First-principles data

Task: estimate the r2SCAN+U result for a randomly substituted solid solution of NiMo₀.₁₂₅W₀.₈₇₅O₄ (P2/c, no. 13).
Answer: cell volume per atom 10.7 Å³/atom

Q: What does r2SCAN give for NiTe₂(110) (Pa-3, no. 205) (outermost layer NiTe, subsurface Te and, on the other side, outermost layer Te, subsurface NiTe)?
A: The mean specific surface energy is 0.40 J m⁻² and the azimuthally averaged mean surface stress (tensile > 0) is 0.9 N/m.

Q: What does r2SCAN give for InRhU(11-21) (P-62m, no. 189) (outermost layer a half layer of RhIn, subsurface U)?
A: The workfunction is 3.71 eV.

Q: What does r2SCAN give for the Li_Ga–N_O pair in β-Ga₂O₃?
A: The metastable E(+3/+4) - E_VBM is -0.40 eV, the metastable E(-1/0) - E_VBM is 1.74 eV and the metastable E(-2/-1) - E_VBM is 1.46 eV.